Simulation summary

compound; symmetry; case; functional; remark; result; expt.
Co4Ge3Ti; P4/mmm, No. 123; -; r2SCAN meta-GGA; -; net magnetization 0.49 Bohr magnetons per atom; -
TiTeSe; P3m1; -; r2SCAN+rVV10; -; bulk modulus K 33 GPa; -
Ba3O7Sr4; Immm, No. 71; interstitial sulfur (S_i); the study of a defect in DD-RSH-CAM (with r2SCAN's lattice and size correction); -; "defect acceptor level above the VBM (DD-RSH-CAM) 3.75 eV; deepest defect level from the nearest band edge (DD-RSH-CAM) 1.57 eV"; -
LaPtSn; P-62m, No. 189; -; r2SCAN meta-GGA; -; net magnetization 0.00 Bohr magnetons per atom; -
PdS32Ti15; R3m, No. 160; -; r2SCAN meta-GGA; -; "shear modulus G 32 GPa; elastic modulus (E) 79 GPa"; -
Ruddlesden-Popper Sr3Fe2O6; I4/mmm; start: r²SCAN; DFT (r2SCAN); -; band gap of the r2SCAN starting point for G0W0 1.87 eV; -
cubic zirconium dioxide; -; -; r2SCAN, harmonic; -; "lowest Γ-point optical phonon frequency (r2SCAN, negative if imaginary) 243 cm-1; highest Γ-point phonon frequency without LO-TO splitting (r2SCAN) 574 cm-1; lowest wavenumber of the cell-doubling phonons calculated with r2SCAN (negative if imaginary) -217 cm-1; largest-magnitude imaginary frequency in the r2SCAN phonon spectrum (shown as negative, 0 if none) -217 cm-1; maximum phonon frequency (r2SCAN) 691 cm-1"; ZrO2 (monoclinic, P21/c): highest zone-centre phonon = 757 cm⁻¹ (highest Raman-active mode, Raman spectroscopy)
CaCdSSe; P3m1, No. 156; (10-10)-oriented surface; r2SCAN+rVV10; -; surface formation energy 0.56 J/m^2; -
PrSn2; Cmmm, No. 65; -; r2SCAN meta-GGA; -; "crystal density 7.31 g cm⁻³; ΔE vs. competing phases 0 meV atom⁻¹; density of states at the Fermi level 0.40 per eV per atom"; -
Cu4Mo5O17; P-1, No. 2; tin substitutional on oxygen (Sn_O); the study of a defect (r2SCAN, against HSE06's band edges); -; formation energy of the defect with the Fermi level at mid-gap, under growth conditions that favour it 4.65 eV; -
Gd5O12Y3; C2/c, No. 15; (111)-oriented surface, slab: large; the study of adsorption in HSE06+D4 (starting from r2SCAN's structures); -; adsorption energy E_ads of OH calculated using HSE06 with the D4 dispersion correction 0.81 eV; -
Ba5Bi3O; I4/mcm, No. 140; (100)-oriented surface; r2SCAN meta-GGA; on (100), C next to Ba, H to Ba and Bi; "E_a(CH4* dissociation, r2SCAN) 1.49 eV; DFT-r2SCAN reaction barrier for CH4 dissociation starting from the free molecule and clean surface 1.333 eV; E_TS for CH4 dissociation in r2SCAN 1.33 eV"; -
AsCsSe2; P21/c, No. 14; -; r2SCAN+rVV10; -; "shear modulus G 8 GPa; elastic modulus (E) 22 GPa"; -
C2SeU2; P-3m1, No. 164; (01-12)-oriented surface; r2SCAN+rVV10; -; surface formation energy 1.44 J/m^2; -
Ba3BiN; P63/mmc, No. 194; -; HSE06 hybrid DFT; -; theoretical energy gap 1.45 eV; -
ordered CdTe0.2S0.8; R3m, No. 160; (11-23)-oriented surface; r2SCAN+rVV10; -; surface formation energy 0.57 J/m^2; -
Mn31N32Tc; I4/mmm, No. 139; -; r2SCAN meta-GGA; -; ΔE_f -0.56 eV/atom; -
Fe2HoSi2; I4/mmm, No. 139; -; r2SCAN meta-GGA; -; ΔE_f -0.59 eV/atom; -
ordered AlSb0.5As0.5; I-42d, No. 122; (110)-oriented surface; r2SCAN+rVV10; -; surface formation energy 0.84 J/m^2; -
SSi3Te2; P-3m1, No. 164; -; r2SCAN+rVV10; -; "crystal density 4.77 g cm⁻³; ΔE vs. competing phases 474 meV atom⁻¹; cohesive energy per atom 3.52 eV/atom; density of states at the Fermi level 0.10 per eV per atom"; -
ordered Hg0.5Zn0.5S; R3m, No. 160; -; r2SCANh; -; net magnetization 0.00 Bohr magnetons per atom; -
Zn3BeTe4; P-43m; (100) surface; the study of adsorption in HSE06+D4 (starting from r2SCAN+rVV10's structures); -; adsorption energy of sulfur from HSE06 with the D4 dispersion correction 0.33 eV; -
AlGeTe; R-3m, No. 166; -; HSE06 hybrid DFT; -; "theoretical smallest valence-to-conduction band separation at the same k-point 1.28 eV; theoretical band gap including spin-orbit coupling 1.21 eV"; -
Ga2Mg3O6; I4/mmm, No. 139; -; r2SCAN meta-GGA; -; ΔE_f -2.15 eV/atom; -
Br6In2Sn; R3, No. 146; -; r2SCAN+rVV10; -; "crystal density 4.71 g cm⁻³; ΔE vs. competing phases 30 meV atom⁻¹; cohesive energy per atom 2.83 eV/atom"; -
Bi2SbTe3; P-3m1; -; rev-vdW-DF2; -; net magnetization 0.00 Bohr magnetons per atom; -
MgNi2Sn; Fm-3m, No. 225; -; r2SCAN meta-GGA; -; "shear modulus G 55 GPa; elastic modulus (E) 145 GPa"; -
scandium selenite; P63/m, No. 176; -; the study of doping limits (r2SCAN, against HSE06's band edges); -; CBM energy minus n-type Fermi-level pinning energy 1.55 eV; -
GeNaSb; P63mc, No. 186; -; r2SCAN meta-GGA; -; "crystal density 4.32 g cm⁻³; ΔE vs. competing phases 50 meV atom⁻¹; cohesive energy per atom 2.75 eV/atom"; -
ordered MgSn0.5Ge0.5P2; I-4, No. 82; -; r2SCANh; -; mean atomic volume 23.4 Å3/atom; -
ordered Ag2Hg0.125Cd0.875SiS4; Cm, No. 8; (010)-oriented surface; r2SCAN meta-GGA; perhaps lowered by a distortion; surface formation energy 0.51 J/m^2; -
Al3Au2CuEr3; P-62m, No. 189; -; r2SCAN meta-GGA; -; mean atomic volume 19.6 Å3/atom; -